Computed values

## Ta₂RuFe₃ (P6₃/mmc, hexagonal)
HSE results
net moment: 1.51 μB/atom

## Co4NiCu2 (C2/m)
PBEsol+DMFT results
largest lasting moment of a d shell in the paramagnet: 0.925 μB
largest instantaneous moment of a d shell: 1.632 μB
mass enhancement of the quasiparticles: 2.401

## AgCu₂PS₄ (I4̄2m, tetragonal), cadmium at the copper position (Cd_Cu), 1 in 8
GGA-PBEsol results
substitution energy: 1.01 eV

## Ag₂CrO₂ (P3̄m1, trigonal)
HSE12s results
net moment: 0.57 μB/atom

## YNiO3 (Pnma)
PBEsol+DMFT results
calculated band gap: 0.00 eV

## Zr₂TiCu (P4/mmm, tetragonal)
PET-MAD-S 1.6 (machine-learned potential) results
bulk modulus: 100 GPa

## ordered In₀.₁₂₅Ga₀.₇₅Al₀.₁₂₅N (P4̄m2, tetragonal), neutral aluminum-on-gallium antisite (Al_Ga) (site 1 of 2), 32-atom cell
r²SCAN results
mean outward shift of the defect site's first shell of neighbours: -0.055 Å
largest shift of a host atom: 0.057 Å

## CoNiCu₂ (P6̄m2, hexagonal), zinc at the cobalt position (Zn_Co), 25% Zn
PBEsol+DMFT results
largest lasting moment of a d shell in the paramagnet: 1.095 μB
largest instantaneous moment of a d shell: 1.685 μB

## CaAuIn₂ (Cmcm, orthorhombic), sodium at the calcium position (Na_Ca), 1 in 8
GGA-PBEsol results
remark: doubtful
substitution energy: 1.13 eV

## Nb₃Au₂ (I4/mmm, tetragonal)
LDA results
density of states within about 0.4 eV of the Fermi level: 0.672 states/eV per atom

## BaPdSiGe2 (I4mm), (100) surface, 9.0 Å film
HSE results
remark: doubtful: it includes the strain energy of another functional's geometry
surface energy: 0.76 J/m2

## TiSn3S4Se4 (C2), neutral Se vacancy (site 1 of 2), 24-atom cell
HSE results
calculated gap between filled and empty levels: 0.151 eV

## orthorhombic lead(II) oxide, silicon at the lead position (Si_Pb), 1 in 16
rVV10 results
substitution energy: -1.11 eV

## Hf₂RuSi₂ (C2/m, monoclinic), neutral hafnium vacancy (V_Hf) (16-fold site), 30-atom cell
r2SCAN+SOC results
density of states within about 0.4 eV of the Fermi level: 0.479 states/eV per atom

## Cs2GeF2BrCl3 (Fmm2)
HSE results
remark: doubtful: the cell and its end members may not have kept one structure
energy of mixing from Cs2GeF2Cl4 and Cs2GeF2Br4 in the I4/mmm structure: 1.982 meV/atom

## ordered Mg₀.₅Zn₀.₅O (100) surface (Pmmn, orthorhombic), 9.0 Å film
GGA-PBEsol results
mean distance to the nearest neighbour: 2.033 Å
distance between the film's outermost nuclei: 7.486 Å
shortest distance between two atoms: 2.008 Å